| compound | space group | system | functional | result |
|---|---|---|---|---|
| (1 1 0) Rh₂NiGe surface | #225 | 6.2 Å thick film | r2SCAN | average nearest-neighbour interatomic distance 2.516 Å; separation of the film's two opposite outermost atomic planes 4.345 Å; minimum atomic pair distance r_min 2.466 Å |
| PdAu₂Cu₂Zn₂ | - | (001) film, thickness ≈ 12 Å, indices referred to the ordered cell, Ag substituted for the outermost Au | PBEsol | average nearest-neighbour interatomic distance 2.607 Å; thickness d from the bottommost to the topmost atom 11.47 Å; distance from a substituted site to the nearest host atom in the film 2.682 Å |
| V2CrB6 | P6/mmm | (10-10) surface, 4.4 Å film | PBEsol | average nearest-neighbour interatomic distance 1.871 Å; separation of the film's two opposite outermost atomic planes 3.011 Å; minimum atomic pair distance r_min 1.677 Å |
| (0 1 0) BaCu₂Ga₅ surface | #71 | 14.2 Å thick film | r2SCAN | average nearest-neighbour interatomic distance 2.559 Å; separation of the film's two opposite outermost atomic planes 13.12 Å; minimum atomic pair distance r_min 2.350 Å |